DFT results

Formula  Space group  Theory  Result
CsRuBrF5  P21/m  r2SCAN+rVV10  total magnetic moment per atom 0.00 μ_B/atom
RhLuB  I41md, No. 109  r2SCAN  total magnetic moment per atom 0.00 μ_B/atom
CrPt2Zn2  I4mm  PBE  average volume per atom 14.6 A^3/atom
AlLi2B  F-43m, No. 216  PBE  formation enthalpy 0.07 eV/atom
ordered Ac2Te2.5Se0.5  P21/m, No. 11  HSE06  calculated electronic band gap 1.01 eV
RuSrRbO4  P4/nmm, No. 129  r2SCAN  maximum atomic magnetic moment μ_max 1.29 μ_B; magnetic polarization J 0.00 T; energy gain of the FM state over the most stable alternative spin configuration -87 meV per magnetic atom
Y3C2Cl  P-3m1  r2SCAN  D_calc 4.79 g/cm3; cohesion energy 5.91 eV/atom
K2Ni(CO3)2  R-3m  r2SCAN  maximum atomic magnetic moment μ_max 1.71 μ_B; magnetic polarization J 0.00 T; energy gain of the FM state over the most stable alternative spin configuration -16 meV per magnetic atom